| Formula | Space group | System | Functional | Atomic volume [Å^3/atom] |
|---|---|---|---|---|
| Co4Cu3Al7 | P3m1, trigonal | uniaxial strain ∥ [11-20]: -0.8% | PBE | 13.2 |
| TiV2NbS8 | Cmm2, orthorhombic | - | PBEsol | 18.1 |